SevenNet-0 (machine-learned potential) gives Sc3InGaN5 (Cm) (remark: doubtful: the cell and its end members may not have kept one structure) a mixing energy relative to Sc3In2N5 and Sc3Ga2N5 in the C2/m structure of 8.033 meV/atom.